Computed values

rhombohedral Mg$_{2}$WMoO$_{6}$ in #146, zinc replacing magnesium (site 1 of 2), 1-in-8 replacement; PBEsol; substitution energy E$_{sub}$ 2.84 eV
Hg5ZnS3Se3 in P3m1, P substituting for S (site 3 of 3), 1 in 9; vdW-DF (remark: doubtful: it includes the strain energy of another functional's geometry); substitution energy E$_{sub}$ 1.70 eV
tetragonal SrFe$_{2}$PAs in #107, lead replacing arsenic, 1-in-5 replacement; SCAN+rVV10; substitution energy E$_{sub}$ 2.40 eV
MgLa2GeO6 in R-3, Pb substituting for La, 1 in 6; HSE06 (remark: doubtful: it includes the strain energy of another functional's geometry); substitution energy E$_{sub}$ 8.05 eV
SrHfO3 in Pnma, Ca substituting for Hf, 1 in 8; WC (remark: doubtful: it includes the strain energy of another functional's geometry); substitution energy E$_{sub}$ 7.67 eV
rhombohedral Sr$_{2}$Al$_{3}$Sn in #166, calcium replacing strontium, 1-in-8 replacement; r²SCAN; substitution energy E$_{sub}$ -0.02 eV
monoclinic Ta$_{2}$PdS$_{6}$ in #12, chlorine replacing sulfur (site 2 of 3), 1-in-18 replacement; r2SCAN+D3(BJ)-ATM; substitution energy E$_{sub}$ -0.02 eV
HfTi2Te6, Al substituting for Ti in a sheet, 1 in 8; r²SCAN; substitution energy E$_{sub}$ 1.64 eV
trigonal Pd$_{25}$Ge$_{9}$ in #147, tin replacing germanium (8-fold site), 1-in-9 replacement; OFR2 (remark: doubtful: it includes the strain energy of another functional's geometry); substitution energy E$_{sub}$ 0.21 eV
tetragonal ordered Ag$_{3}$Ga$_{0.5}$Al$_{0.5}$ in #123, cadmium replacing silver (next to 8 Ag and 4 Ga), 1-in-24 replacement; PBEsol; substitution energy E$_{sub}$ 0.06 eV
monoclinic Pb$_{7}$STe$_{6}$ in #12, tin replacing lead (site 4 of 4), 1-in-21 replacement; PET-MAD-S 1.6 (machine-learned potential); substitution energy E$_{sub}$ 0.50 eV
CuAlTe2 in I-42d, Ga substituting for Cu, 1 in 10; OFR2 (remark: doubtful: it includes the strain energy of another functional's geometry); substitution energy E$_{sub}$ 1.44 eV